Computed values

SCAN predicts that Sc₃IrZn₂ [P4/mmm, #123] has an electronic density of states near the Fermi level (within about 0.4 eV) of 0.576 states/eV per atom. AM05 predicts that Cu₂ZnGeS₄ [Ama2, #40] ((100) in-plane biaxial strain of -0.75%) has an electronic density of states near the Fermi level (within about 0.4 eV) of 0.317 states/eV per atom. r²SCAN gives PtRhNiAl₃ [Cmmm, #65] an electronic density of states near the Fermi level (within about 0.4 eV) of 0.384 states/eV per atom and a total energy with respect to the I4/mmm-ordered phase of 5.601 meV atom⁻¹. N12 predicts that Zr₂V₄Mo₂Si₃Ge [C2, #5] (lattice parameters set to Zr₂Ta₄Mo₂Si₃Ge values) has an electronic density of states near the Fermi level (within about 0.4 eV) of 1.087 states/eV per atom. r²SCAN predicts that NiSb4Te7 [P-3m1] (at 8 GPa) (remark: doubtful: the average over energy may be far from the value at the Fermi level itself, and can even change the other way) has an electronic density of states near the Fermi level (within about 0.4 eV) of 0.425 states/eV per atom. r²SCAN gives TaNb₃Au₈ [Immm, #71] an electronic density of states near the Fermi level (within about 0.4 eV) of 0.326 states/eV per atom. SCAN gives Ge₄P₅N₃ [R3, #146] (lattice parameters set to Sn₄P₅N₃ values) an electronic density of states near the Fermi level (within about 0.4 eV) of 0.282 states/eV per atom. GGA-PBEsol predicts that RbLiIrCl6 [P-31m] has an electronic density of states near the Fermi level (within about 0.4 eV) of 0.340 states/eV per atom and a total energy with respect to the P312-ordered phase of 166.7 meV atom⁻¹. GGA-PBEsol gives Hf₂SeS [P3̄m1, #164] an electronic density of states near the Fermi level (within about 0.4 eV) of 0.329 states/eV per atom. r²SCAN gives Pt₂NiCu₉ [Cmmm, #65] an electronic density of states near the Fermi level (within about 0.4 eV) of 0.541 states/eV per atom. GGA-PBEsol gives Mn6Fe3Co2Ni [Cm] an electronic density of states near the Fermi level (within about 0.4 eV) of 1.321 states/eV per atom. r²SCAN predicts that Ni₆Mn₅Fe [C2/m, #12] (remark: doubtful: it relaxed to a cell whose proportions differ from the given one's by over 8%) has an electronic density of states near the Fermi level (within about 0.4 eV) of 0.516 states/eV per atom, a spin polarization around the Fermi energy of -42.53 % and a largest single-site spin moment (m_max) of 3.763 Bohr magnetons. rev-vdW-DF2 gives Zn₂SbFe₃O₈ [R3̄m, #166] an electronic density of states near the Fermi level (within about 0.4 eV) of 0.496 states/eV per atom, a spin polarization around the Fermi energy of -81.79 % and a largest single-site spin moment (m_max) of 3.734 Bohr magnetons. GGA-PBEsol gives NbPd₆Cu [Amm2, #38] (+3% biaxial (010) strain at constant perpendicular cell length) an electronic density of states near the Fermi level (within about 0.4 eV) of 0.793 states/eV per atom, a strain-induced change in total energy of 34.46 meV atom⁻¹ and a mean in-plane stress σ∥ (positive = tensile) of 11.71 GPa. LAK predicts that MnPd3Ag4 [Immm] (no spin) has an electronic density of states near the Fermi level (within about 0.4 eV) of 0.983 states/eV per atom. r²SCAN+D3(BJ) gives Zr₂TiTaS₈ [P3̄m1, #164] (lattice parameters set to Zr₂TiVS₈ values) an electronic density of states near the Fermi level (within about 0.4 eV) of 0.302 states/eV per atom. TM predicts that NbWSe5 [P21/m] (+2.4% biaxial strain in the (100) plane) has an electronic density of states near the Fermi level (within about 0.4 eV) of 0.207 states/eV per atom. HSE06 gives Ga2Sn4BiAs [P1] an electronic density of states near the Fermi level (within about 0.4 eV) of 0.102 states/eV per atom. optB88-vdW predicts that TaMo₃S₇Se [Cm, #8] has an electronic density of states near the Fermi level (within about 0.4 eV) of 0.280 states/eV per atom. HSE06 predicts that Sc₄Ni₆SiGe [P3̄m1, #164] (uniaxially strained by +1.6% along [112̄0]) has an electronic density of states near the Fermi level (within about 0.4 eV) of 0.349 states/eV per atom. r²SCAN predicts that Si₃C₂Sn [P3m1, #156] has an electronic density of states near the Fermi level (within about 0.4 eV) of 0.106 states/eV per atom. HISS gives CaNi₂Pd₂Ga₆ [Amm2, #38] an electronic density of states near the Fermi level (within about 0.4 eV) of 0.282 states/eV per atom. optB86b-vdW gives LiZrNiIn [P4̄3m, #215] an electronic density of states near the Fermi level (within about 0.4 eV) of 0.546 states/eV per atom. rVV10 gives HfZrVS₆ [Cm, #8] (FM) an electronic density of states near the Fermi level (within about 0.4 eV) of 0.415 states/eV per atom, a spin polarization around the Fermi energy of 81.08 %, a largest single-site spin moment (m_max) of 1.063 Bohr magnetons, a VRH shear modulus G of 23.74 GPa, a VRH-averaged elastic modulus E of 59.28 GPa and a Poisson's ratio (Hill) of 0.249. HISS predicts that Y₂Cu₄As₅ [I4/mmm, #139] (uniaxially strained by +1.6% along [110]) has an electronic density of states near the Fermi level (within about 0.4 eV) of 0.234 states/eV per atom. HSE06 predicts that Ba₄Sn₃Ge₉ [Cm, #8] (uniaxially strained by -1.6% along [001]) has an electronic density of states near the Fermi level (within about 0.4 eV) of 0.348 states/eV per atom, a strain-induced change in total energy of 1.423 meV atom⁻¹ and a uniaxial stress (tension positive) of -1.130 GPa. LDA (VWN) predicts that Co2PtNi3 [R-3m] has an electronic density of states near the Fermi level (within about 0.4 eV) of 1.295 states/eV per atom, a spin polarization around the Fermi energy of -56.22 % and a largest single-site spin moment (m_max) of 1.809 Bohr magnetons. r²SCAN gives CaCuAuSn2 [Cm] an electronic density of states near the Fermi level (within about 0.4 eV) of 0.359 states/eV per atom and a total energy with respect to the P2/c-ordered phase of -2.527 meV atom⁻¹. HSE06 gives Hf₆Zn₄InPb [I4/mmm, #139] an electronic density of states near the Fermi level (within about 0.4 eV) of 0.555 states/eV per atom. OFR2 gives OsBi₆O₁₂ [R3̄, #148] an electronic density of states near the Fermi level (within about 0.4 eV) of 0.324 states/eV per atom. GGA-PBEsol predicts that CoAuAgSn2 [P3m1] (spins alternating (10-11) planes) has an electronic density of states near the Fermi level (within about 0.4 eV) of 0.457 states/eV per atom, a largest single-site spin moment (m_max) of 0.002 Bohr magnetons and a relative energy (reference: run with ferromagnetic initial moments) of 4.45 meV per Co atom. mBEEF predicts that TaNb₃Fe₈ [R3m, #160] (FM) has an electronic density of states near the Fermi level (within about 0.4 eV) of 0.973 states/eV per atom, a spin polarization around the Fermi energy of -8.36 % and a largest single-site spin moment (m_max) of 2.098 Bohr magnetons.